| Compound | Symmetry | System | Theory | Remark | Result |
|---|---|---|---|---|---|
| InGa3Sb4 | Pmn21 | (110) surface | r2SCAN | - | surface formation energy 0.45 J/m^2 |
| HfZrN2IBr | P21/m | C on N's site | r²SCAN+rVV10, against HSE06's band edges | - | deepest defect level measured from the nearest band edge 0.53 eV; donor ionisation energy (E$_{C}$ − E$_{D}$) 1.77 eV; acceptor level above the VBM 0.53 eV; defect capture barrier E$_{b}$ (classical) 0.55 eV; acceptor PL peak energy 1.04 eV |
| orthorhombic Sc$_{2}$NiSi$_{6}$(041) surface | Cmmm, #65 | no spin | r2SCAN | - | surface formation energy 1.34 J/m^2 |
| cubic Zn$_{2}$Si$_{3}$O$_{8}$ | P4$_{3}$32, #212 | - | r2SCAN | - | formation energy from the elements -2.50 eV/atom |
| orthorhombic Sr$_{2}$Ga$_{3}$Ge | Fmmm, #69 | - | r2SCAN | - | bulk modulus B 51 GPa |
| monoclinic La$_{3}$YS$_{6}$ | P2$_{1}$/m, #11 | - | r²SCAN+rVV10 | - | bulk modulus B 80 GPa |
| triclinic AgGa$_{5}$Se$_{8}$ | P1, #1 | - | HSE06 | - | calculated direct band gap 1.65 eV; calculated electronic band gap E$_{g}$ with SOC included 1.58 eV |
| tetragonal Y$_{4}$Te$_{4}$S(101) surface | I4/m, #87 | - | r2SCAN | - | work function Φ 3.62 eV |
| orthorhombic Ti$_{2}$CuZnGe$_{2}$ | Pmn2$_{1}$, #31 | - | r2SCAN | - | calculated band gap 0.00 eV |
| tetragonal Ni$_{3}$Cu$_{6}$Ag$_{2}$Au$_{2}$Al$_{6}$ | I4/mmm, #139 | - | r2SCAN | - | atomic volume 13.2 Å³ per atom |
| tetragonal Nb$_{5}$Tc$_{4}$Ir | P4/mmm, #123 | - | r2SCAN | - | formation energy from the elements -0.40 eV/atom |
| orthorhombic Pa$_{2}$CuAu$_{3}$ | Imm2, #44 | - | r2SCAN | - | theoretical density 15.40 g/cc; ΔE vs. competing phases 4 meV atom⁻¹; atomization energy per atom 4.96 eV/atom; electronic density of states at the Fermi level N(E$_{F}$) 0.37 per eV per atom |
| HfTa2ZnC2 | P63/mmc | (20-21) surface | r2SCAN | perhaps lowered by a distortion | surface formation energy 2.29 J/m^2 |
| cubic Zr$_{3}$Au$_{4}$Sn$_{4}$ | P$\bar{4}$3m, #215 | - | r2SCAN | - | shear modulus 41 GPa; elastic modulus 109 GPa |
| trigonal Zr$_{4}$Al$_{4}$C$_{7}$ | P$\bar{3}$m1, #164 | rich: C | r2SCAN | - | surface formation energy of the most favourable termination of the easiest face at the C-rich extreme 1.19 J/m^2; C-rich-limit work function ϕ of the energetically favoured termination of the easiest-to-form face 4.30 eV |
| HfTiO4 | C2/c | - | r2SCAN | - | E$_{ST}$ (electron) 0.54 eV; self-trapped electron level depth 1.35 eV; electron self-trapping energy at a metal or metalloid site 0.54 eV |